hydroxylated anatase TiO2(001), with 4.7 terminal OH per nm², surface Ti atom (bonded to 4 O, and to 2 O of the adsorbate; 1.4 Å below the adsorbate-free surface's top heavy atom) beside the adsorbed product of the step OH* + H2O2 → OOH* + H2O, coverage 0.78 per nm² by HSE06 ΔSCF on r2SCAN+rVV10 geometries (remark: the real surface's full reconstruction is left out; the product may have lower forms; less sure for a transition metal in a compound) => core-level Ti 2p3/2 binding-energy shift (relative to the substrate's own line) -0.48 eV
bare TiN (100) substrate, surface Ti atom (bonded to 5 N, and to Cl of the adsorbate; level with the adsorbate-free surface's top heavy atom; one of 4 alike) beside intact adsorbed WCl5, coverage 0.86 per nm² by RPBE ΔSCF on r2SCAN+rVV10 geometries (remark: its lab check passed, but had no case like this) => core-level Ti 2p3/2 binding-energy shift (relative to the substrate's own line) 0.06 eV
bare TiSi$_{2}$ (001) substrate (C54 phase), surface Ti atom (bonded to 8 Si, and to N of the adsorbate; 0.1 Å above the adsorbate-free surface's top heavy atom) beside intact adsorbed MeNH2, coverage 0.64 per nm² by r2SCAN ΔSCF on r2SCAN+rVV10 geometries (remark: its lab check passed, but had no case like this; the thin slab distorts; the surface is metastable, as it has a lower form) => core-level Ti 2p3/2 binding-energy shift (relative to the substrate's own line) 0.67 eV, initial-state part of the Ti 2p3/2 shift (relative to the substrate's own line) 1.00 eV, final-state (screening) part of the Ti 2p3/2 shift (relative to the substrate's own line) -0.33 eV
pristine am-Al$_{2}$O$_{3}$ surface, Ti atom (bonded to 4 Cl, and to 2 O of the surface) of intact adsorbed TiCl4, coverage 0.90 per nm² by PBEsol ΔSCF on r2SCAN+rVV10 geometries (remark: not checked against measurements; one small patch, and a learned potential made the glass; at best metastable, as a reacted form is lower; less sure, as electrons probably drifted into a level that the hole pulls down; less sure for a transition metal in a compound) => core-level Ti 2p3/2 binding-energy shift (relative to Ti bonded to 4 Cl in gaseous TiCl4) -0.90 eV